Computed values

Compound; Symmetry; Method; Result
SnScTlCl₆; P312; r2SCAN+rVV10; cell volume per atom 30.5 Å³ per atom
Cu₂Ce₂O₂TeSe; P4mm; r²SCAN; formation energy -2.09 eV per atom
NbPaSrO₆; P3̄1c; r²SCAN; "DOS effective mass md* of the conduction band 24 m_e; conduction-band effective DOS at 300 K 3e+21 cm^-3; gap to the next-higher conduction band 0.00 eV; hole effective mass 3.0 m_e; mh* (DOS) 6.2 m_e; valence-band effective DOS at 300 K 3.9e+20 cm^-3"
SnAlY₂C; P4/mmm; r²SCAN; "σ_abs/V for a small spherical nanoparticle in water at λ = 400–700 nm 16 μm²/μm³; σ_abs/V for a small spherical nanoparticle in water at λ = 700–1350 nm 6.7 μm²/μm³"